DFT results

Crystal	Symmetry	System	Functional	Remark	Density of states within about 0.4 eV of the Fermi level [states/eV per atom]
Y5Ge3	P63/mcm	Li(Ge), 16.7% Li doping	DFT (LDA)	-	0.864
Ta2WSe2Te4	P3m1	neutral Ta vacancy (site 2 of 2), 36-atom cell	DFT (r2SCAN)	doubtful: the cells may differ in a second way, such as a distortion that only some of them made, so their differences needn't come from the stated change	0.397
Au4In3Sn3Sb2	Cm	neutral V(Au) (next to 5 In and 3 Sb), periodic cell with 36 atoms	DFT-PBEsol	-	0.423
Sr2Bi3	Pnna	-	DFT (r2SCAN)	-	0.310